DFT results

transition-state theory on ωB97M-V//r2SCAN+rVV10 gives the reaction O-H* + EtI → O-C2H5* + HI (EtI = iodoethane) on amorphous Al₂O₃ with 7.2×10¹⁴ OH/cm² (1.11 nm² supercell, gas pressure 10 Pa) (remark: r2SCAN+rVV10 missed its lab check on sticking probabilities; one patch of a glass that a learned potential made; other bonds change too; the slab has a lower form) a Arrhenius activation energy of the reaction from the adsorbed state (250 °C) of 0.87 eV, a log10 of the rate constant of the reaction from the adsorbed state in s⁻¹ (250 °C) of 3.6, a log10 of the reverse rate constant in s⁻¹ (250 °C) of 11.1 and a log10 of the reaction probability per collision (250 °C) of -7.1. rev-vdW-DF2 gives an ordered monolayer of the phosphonic acid C8H19O3P (R-PO(OH)2 → RPO3* + H2, R = octyl) on adsorbate-free TiN(100) (coverage 3.2 molecules nm⁻², 2 per surface cell) (remark: this kind of calculation missed its lab check) a monolayer thickness (from the uncoated surface's top atom to the molecules', not counting H) of 9.2 Å. r2SCAN+rVV10//rev-vdW-DF2 gives the reaction cyclo[C(CHC)CH(O)CHCCCH]* → cyclo[C(CH)CH(O)CHCCCH]* + C* on Ru(10-11) (remark: the same calculation in rev-vdW-DF2 missed its lab check) an activation barrier from the adsorbed reactant of 1.02 eV. ωB97X-D3(BJ) gives gaseous ZnEtPh (name: ethyl(phenyl)zinc) a zero-point energy of 4.244 eV. r2SCAN+rVV10//rev-vdW-DF2 predicts that the bond-breaking step that turns adsorbed CH₂NH₂ into adsorbed CHNH₂ plus hydrogen adatom on Co/Si-terminated CoSi₂(110) (remark: not checked against measurements) has a reaction energy (each species adsorbed separately) of 0.22 eV. RPBE ΔSCF on r2SCAN+rVV10 geometries predicts that a surface Ru atom (bonded to H, 6 Al and 4 Ru, and to C of the adsorbate; 0.1 Å above the adsorbate-free surface's top heavy atom) beside reacted SiMe3Cl (split into C2H6Si (on Ru), CH3 (on Ru) and Cl (on Al and Ru)) on pristine RuAl (110) facet (θ = 1.00 nm⁻²) (remark: its lab check passed, but had no case like this; other products may be lower) has a core-level Ru 3d5/2 binding-energy shift (relative to the substrate's own line) of 0.10 eV. ωB97M-V//ωB97X-D3(BJ) gives the capture of a free electron by vapor-phase NbF₅(C₂H₄) with dissociation to NbF₅⁻ + C₂H₄ (remark: not checked against measurements) a thermochemical threshold energy at 0 K of -1.59 eV. r²SCAN gives a Zn atom (neighbours O at 1.89, 1.91, 1.99 and 2.05 Å; nearest metal Zn at 2.85 Å; 6.27 Å from the defect) at an O vacancy holding one H (charge 0; as H on metal; the missing O was bonded to 1 Ga and 3 Zn; nearest metals Ga at 1.7 Å, Zn at 2.2 Å, Zn at 2.3 Å, Zn at 2.7 Å and Zn at 3.3 Å) in amorphous ternary oxide containing gallium and zinc in a mole ratio of 1 to 5 (remark: a learned potential made the glass; it may ionize in a larger cell; this form is never the stable one in HSE06) a net s spin on the atom (in its PAW sphere) of 0.003 electrons, a net p spin on the atom (in its PAW sphere) of 0.003 electrons and a net d spin on the atom (in its PAW sphere) of 0.002 electrons. CCSD(T)//ωB97X-D3(BJ) predicts that the gas-phase dissociation SnS2 → SnS + S (remark: not checked against measurements) has a bond dissociation energy at 0 K of 2.28 eV. transition-state theory with Eckart tunneling on ωB97M-V//ωB97X-D3(BJ) gives the gas-phase reaction Ru(C2H5)Cp(CO)2 + Si(OH)4 → Ru(OSi(OH)3)(C2H5)(CO)2 + CpH (second reactant: a molecular model of a silanol, in a model with no Si-H; surface modeled: silica) (remark: not checked against measurements; another of the model's groups binds in the highest saddle, which may lie too low; part of the path wasn't followed, so the barrier may be higher) a log10 of the reaction probability per collision (100 °C, high-pressure limit) of -24.2, a log10 of the reaction probability per collision (200 °C, high-pressure limit) of -20.7, a log10 of the reaction probability per collision (300 °C, high-pressure limit) of -18.3 and a log10 of the reaction probability per collision (400 °C, high-pressure limit) of -16.6. r²SCAN predicts that wurtzite ZnO with Mg on 16.7% of the cation sites ((0001) film at 0% biaxial strain, one quasi-random Zn40Mg8O48 cell) (remark: not checked against measurements) has a static permittivity perpendicular to c (at fixed strain) of 8.00 and a static permittivity along c (at fixed strain) of 8.92. r2SCAN+rVV10 gives B-doped wurtzite AlN with B on 4.17% of cation sites (stress-free, Al₄₆B₂N₄₈ SQS supercell, one configuration) an effective coordination number of Al of 4.0, a mean bond length of Al of 1.886 Å, an effective coordination number of B of 4.0, a mean bond length of B of 1.666 Å, an effective coordination number of N of 3.9 and a mean bond length of N of 1.870 Å. transition-state theory on optB88-vdW//r2SCAN+rVV10 predicts that MoO2Cl2 adsorbed on a full inhibitor layer of phenol (bound by phenol → C6H5O* + ½ H2; 2.6 per nm²) on bare (110) face of molybdenum (1.54 nm² supercell) (remark: not checked against measurements; with estimated vibrations) has a log10 of the rate constant of molecular desorption in s⁻¹ (250 °C) of 12.7. r2SCAN-D4/SMD//B3LYP-D4 with 12 explicit outer waters gives [ZrCl(H₂O)₇]3+ + Cl- = [ZrCl₂(H₂O)₆]2+ + H₂O (aqueous) (remark: the same calculation in ωB97M-V/SMD missed its lab check; the method's mean absolute error on like measurements is 1.9 log units) a log10 of the binding constant at 25 °C of -5.1. B3LYP-D4/C-PCM gives Si–Si backbond rupture by HF₂⁻ in an aqueous medium at a Si(100) site modeled as SiH(OH)-Si on an edge of a Si10 cage with H termination (with 3 extra explicit water molecules and 1 M etchant, via an associative route) (remark: this method missed its lab check; the vibrations don't confirm a saddle) a Gibbs energy rise at 25 °C (between the two points that set ωB97M-V's barrier) of 76.9 kJ/mol. r2SCAN+rVV10 gives polar orthorhombic (Pca21) ZrO2 ((111) film at -1% biaxial strain, single domain, axis 1 the long one and 3 along the polarization as counted from fluorite) a clamped-ion piezoelectric constant e33 of 0.66 C/m², an internal-strain part of the piezoelectric constant e33 of -2.54 C/m² and a clamped-ion elastic constant C33 of 432 GPa. r2SCAN with HSE06 band edges + a hydrogenic model with r2SCAN's band mass predicts that a substitutional S impurity at the Si site in FeSi-type RuSi (under the most favourable growth conditions for the dopant, Δμ_S = -1.05 eV and Δμ_Si = -1.32 eV relative to the elemental phases) (remark: an unsure finite-size correction; not checked against measurements) has a formation energy with Fermi level at valence band top (charge +1) of 1.66 eV and a formation energy with Fermi level at valence band top (charge 0) of 2.39 eV. PBE0-D3(BJ)//ωB97X-D3(BJ) predicts that gaseous Ni(MeCp)(allyl) (name: (allyl)(methylcyclopentadienyl)nickel) (remark: not checked against measurements) has an adiabatic ionization energy (the cation is rearranged) of 6.62 eV and an adiabatic electron affinity of 0.39 eV. rev-vdW-DF2 predicts that CHOH adsorbed on Rh(111) precovered with 9.9 CO per nm² (1.01 nm² cell) (remark: this method missed its lab check on clean surfaces) has a formation energy (against CH4(g), H2O(g) and H2(g)) of 1.35 eV and a change in adsorption energy from the clean surface (positive if weaker) of 0.15 eV. ωB97X-D3(BJ) gives the product complex of the gas-phase protolysis Rh(cod)Cp + N2H4 → Rh(NH2NH)(cod) + CpH (singlet; cod: 1,5-cyclooctadiene) a Rh-C distance (bond that the reaction breaks) of 2.22 Å, a Rh-C Mayer bond order (bond that the reaction breaks) of 1.05, a H-N distance (bond that the reaction breaks) of 2.61 Å, a H-N Mayer bond order (bond that the reaction breaks) of 0.00, a Rh-N distance (bond that the reaction forms) of 2.00 Å and a Rh-N Mayer bond order (bond that the reaction forms) of 1.14. r2SCAN+rVV10 with PBEsol's Born charges and ε∞ gives the 8-formula-unit perovskite SrTiO₃ cell containing 1 Zn and 2 Nb in place of Ti atoms (most stable configuration found, fully relaxed, P1 symmetry, pseudocubic a ≤ b ≤ c, clamped single-domain values at 0 K) (remark: this method missed its lab check; a very soft mode makes the permittivity uncertain along one axis; functionals give different space groups; the cell is polar, so this may be a frozen ferroelectric's response; omits the quantum motion that keeps real SrTiO3 non-polar) a mean static permittivity of 398, a static permittivity along a of 474, a static permittivity along b of 630 and a static permittivity along c of 95.3. r2SCAN+rVV10 gives polar orthorhombic (Pca21) ZrO₂ with Ti on 18.8% of the cation sites (stress-free, Zr₂₆Ti₆O₆₄ SQS supercell, one configuration) (remark: not checked against measurements) a lattice constant a of 5.267 Å, a lattice constant b of 4.998 Å and a lattice constant c of 5.042 Å. ωB97M-V//ωB97X-D3(BJ) predicts that the gas-phase dissociative ionization e⁻ + AlMeCl → AlCl + CH3⁺ + 2 e⁻ (remark: not checked against measurements) has a thermochemical threshold energy at 0 K of 11.06 eV. r2SCAN+rVV10//rev-vdW-DF2 gives CCN* dissociation to C2* + N* on Si-terminated RhSi(011), a MnP-type structure indexed with b < a < c (remark: the same calculation in rev-vdW-DF2 missed its lab check) an activation barrier from the adsorbed reactant of 2.59 eV.